We ran LAK on r²SCAN geometries on an O atom (bonded to 2 Ga and 1 Zn; 2.75 Å from the defect) at interstitial H (charge +1; as a hydroxyl; nearest metals Zn at 2.2 Å, Ga at 2.3 Å, Zn at 2.4 Å, Zn at 2.6 Å and Ga at 2.6 Å) in a-GaZnO (Ga:Zn = 1:1) (remark: such values missed their lab check; a learned potential made the glass) and found that its quadrupole coupling C_Q of ¹⁷O is 4.64 MHz.
We ran r²SCAN ΔSCF on r²SCAN+rVV10 geometries on an F atom (in C4F4; bonded to C; F-C 1.30 Å) of reacted hexafluorobutadiene (split into C4F4 (on Hf and O) and 2 × F (on Hf)) on clean monoclinic HfO2(001) surface (areal coverage of 0.95 per square nanometer) (remark: not checked against measurements; the surface is metastable, as it has a lower form; other products may be lower) and found that its core-level F 1s binding-energy shift (relative to F bonded to C in gaseous C4F6, F-C 1.31 Å) is -0.77 eV, its initial-state part of the F 1s shift (relative to F bonded to C in gaseous C4F6, F-C 1.31 Å) is 0.77 eV and its final-state (screening) part of the F 1s shift (relative to F bonded to C in gaseous C4F6, F-C 1.31 Å) is -1.54 eV.